formula & case & functional & dipole moment [D] \\
\hline
gaseous V(SH)2 & name: bis(sulfanyl)vanadium & ωB97M-V without VV10//ωB97X-D3(BJ) & 0.25 \\
gaseous BMeEt & name: ethyl(methyl)boron & ωB97M-V without VV10//ωB97X-D3(BJ) & 1.11 \\